{"formula": "PbZrO3(0 1 0)", "sg": "Amm2, No. 38", "case": "O termination above PbZrO", "xc": "r²SCAN", "outer atoms move out from slab middle (O) [Å]": 0.51}
{"formula": "MgNb3O8", "sg": "Cm", "case": "(010) surface, ending in MgNb3O8 over MgNb3O8, from the bulk band edges", "xc": "r²SCAN", "electron affinity [eV]": 3.57}
{"formula": "Ag2MgGeO4", "sg": "I-4, No. 82", "case": "cobalt on the magnesium site (Co_Mg)", "xc": "r2SCAN with HSE06 band edges", "remark": "further charges may be stable", "emission width at 300 K (hole capture at charge 0) [eV]": 0.45}
{"formula": "MnFeF5(1 1 -2)", "sg": "C2/c, No. 15", "case": "2 F termination above F, from the bulk band edges", "xc": "r2SCAN+U", "ionization potential [eV]": 7.04}